DFT results

At the r2SCANh level, Mg18Zn17SnSe18S18 [P3m1] shows a magnetization M of 0.00 μ_B/atom.
At the r2SCAN+rVV10 level, Sc₅SnTe₅ [C2/m] shows a magnetization M of 0.00 μ_B/atom.
At the HSE level, Ba8W7N24S [P1] shows a magnetization M of 0.00 μ_B/atom.
At the r²SCAN level, MgSbF5 [P21/c] shows a magnetization M of 0.00 μ_B/atom.
At the r²SCAN level, Sr₅PdNb₃₆O₉₆ [Pm] (remark: the magnetic order is undecided) shows a magnetization M of 0.01 μ_B/atom.
At the GGA-PBEsol level, D019 WIr₃ shows a magnetization M of 0.00 μ_B/atom.
According to r²SCAN, Pd₅B [C2/m] has a magnetization M of 0.00 μ_B/atom.
At the r²SCAN level, ordered In₁.₅Al₀.₅O₃ [Ia3̄] shows a magnetization M of 0.00 μ_B/atom.
At the r2SCAN+U level, RbBa2Cr2F11 [I4/mmm] shows a magnetization M of 0.00 μ_B/atom.
According to r²SCAN, V₃GaN [Cmcm] (remark: the magnetic order is undecided) has a magnetization M of 0.00 μ_B/atom.
At the r²SCAN level, ZrTe₂ (zirconium ditelluride) [Fd3̄m] shows a magnetization M of 0.00 μ_B/atom.
According to r2SCANh, MoAl₃₅As₁₈P₁₈ [Pm] (remark: the magnetic order is undecided) has a magnetization M of 0.04 μ_B/atom.